Q: What does r2SCAN give for Ti on Hf's site next to interstitial H in HfO2 [Pca21] (charge +2, C1 symmetry, atom: the defect's H, with 1 O, 1 Ti and 1 Hf as neighbours)?
A: The on-site force constant (stiffest axis, with all other atoms held) is 44.0 eV/Å², the on-site force constant (middle axis, with all other atoms held) is 3.38 eV/Å², the on-site force constant (softest axis, with all other atoms held) is 2.13 eV/Å² and the harmonic zero-point energy with H less that with D is 91 meV.

Q: What does r2SCAN give for the (V_La–N_O) defect complex in A-type La₂O₃ (charge +1, at a 4-fold site of O, C1 symmetry, atom: the defect's N, with 2 O and 3 La as neighbours)?
A: The on-site force constant (stiffest axis, with all other atoms held) is 36.0 eV/Å², the on-site force constant (middle axis, with all other atoms held) is 22.0 eV/Å² and the on-site force constant (softest axis, with all other atoms held) is 1.31 eV/Å².